Simulation summary

With r2SCAN+D4, we obtain for AlIn8As9 (aluminum indium arsenide) (space group R3m) (two solute atoms far from each other) a defect pairing energy (negative when pairing is favourable) of -0.054 eV.
Calculations on Sr2In4O7N (space group P1) (far pair) with rev-vdW-DF2 (remark: doubtful: it includes the strain energy of another functional's geometry) yield a defect pairing energy (negative when pairing is favourable) of 0.003 eV.
With optB88-vdW, we obtain for intermetallic CuPd7Ag10 (space group Cm) (dopant pair: middle) (remark: doubtful: it includes the strain energy of another functional's geometry) a defect pairing energy (negative when pairing is favourable) of 0.071 eV.
Calculations on VIn7Se8 (vanadium indium selenide) (space group P-6m2) (near configuration) with rVV10 yield a defect pairing energy (negative when pairing is favourable) of 0.621 eV.
Calculations on Ag4Hg2Ge2PS7 (space group Cm) (far pair) with HSE06 (remark: doubtful: it includes the strain energy of another functional's geometry) yield a defect pairing energy (negative when pairing is favourable) of -0.058 eV.
Calculations on Cd4P7Te (space group P1) (dopant pair: middle) with HSE06 (remark: doubtful: it includes the strain energy of another functional's geometry) yield a defect pairing energy (negative when pairing is favourable) of -1.020 eV.
Calculations on Mg7ReP4N12 (space group P1) (dopant pair: middle) with r2SCAN (remark: doubtful: two programs disagree under PBEsol) yield a defect pairing energy (negative when pairing is favourable) of -2.546 eV.
With r2SCAN, we obtain for Rh9BiP5 (rhodium bismuth phosphide) (space group P2) (two solute atoms far from each other) (remark: doubtful: it includes the strain energy of another functional's geometry) a defect pairing energy (negative when pairing is favourable) of 0.247 eV.
Calculations on In7PdSb8 (indium palladium antimonide) (space group P-4m2) (two solute atoms far from each other) with MACE-MPA-0+D3(BJ) (machine-learned potential) yield a defect pairing energy (negative when pairing is favourable) of 0.190 eV.
With r2SCAN, we obtain for intermetallic Nb9Pd25Au2 (space group Cm) (near configuration) (remark: doubtful: the reference from which the result counts may be unsound) a defect pairing energy (negative when pairing is favourable) of 0.098 eV.
With r2SCAN, we obtain for Ti8AlS9 (titanium aluminum sulfide) (space group Cc) (dopant pair: middle) (remark: doubtful: the cell, or its vacuum, may be too small for this result) a defect pairing energy (negative when pairing is favourable) of 0.083 eV.
With SevenNet-l3i5 (machine-learned potential), we obtain for Sc13Ag13S2O24 (space group R-3) (dopant pair: middle) a defect pairing energy (negative when pairing is favourable) of 1.156 eV.
With PET-OMat-S (machine-learned potential), we obtain for Mg2Ga10B3N3P12 (space group P1) (near configuration) (remark: doubtful: the cells may differ in a second way, such as a distortion that only some of them made, so their differences needn't come from the stated change) a defect pairing energy (negative when pairing is favourable) of 1.717 eV.
With SG4, we obtain for Y9Cu2Pd22Au3 (space group P1) (middle pair) (remark: doubtful: it includes the strain energy of another functional's geometry) a defect pairing energy (negative when pairing is favourable) of 0.032 eV.
Calculations on intermetallic Sr9LaPd4In2 (space group C2/m) (two solute atoms far from each other) with r2SCAN (remark: doubtful) yield a defect pairing energy (negative when pairing is favourable) of 0.071 eV.
With rMS-RPBEl, we obtain for Mg7AuC12 (magnesium gold carbide) (space group P1) (dopant pair: middle) (remark: doubtful: it includes the strain energy of another functional's geometry) a defect pairing energy (negative when pairing is favourable) of -0.641 eV.
With LDA+U, we obtain for Cu2As2ClF9 (space group P1) (close pair) (remark: not the ground state; doubtful: it includes the strain energy of another functional's geometry) a defect pairing energy (negative when pairing is favourable) of -0.046 eV.
Calculations on Mn6Co2Al7Ge (manganese cobalt aluminum germanide) (space group Amm2) (near configuration) with r2SCAN+rVV10 (remark: doubtful: it includes the strain energy of another functional's geometry) yield a defect pairing energy (negative when pairing is favourable) of 0.273 eV.
With rVV10, we obtain for W4SiSe7 (space group P-6m2) (near configuration) a defect pairing energy (negative when pairing is favourable) of -0.683 eV.
Calculations on AuAs2OF11 (space group P1) (close pair) with LDA (remark: doubtful: it includes the strain energy of another functional's geometry) yield a defect pairing energy (negative when pairing is favourable) of 0.749 eV.
Calculations on Pd7SeTe8 (space group P3m1) (close pair) with HSE06 (remark: doubtful: it includes the strain energy of another functional's geometry) yield a defect pairing energy (negative when pairing is favourable) of -0.208 eV.
With PBEsol0, we obtain for Sr3V2AsO7 (space group Cm) (dopant pair: middle) (remark: doubtful: it includes the strain energy of another functional's geometry) a defect pairing energy (negative when pairing is favourable) of -0.982 eV.
With PBEsol, we obtain for Rb5SrK2Zn4Ge4 (space group Cm) (far pair) a defect pairing energy (negative when pairing is favourable) of 0.024 eV.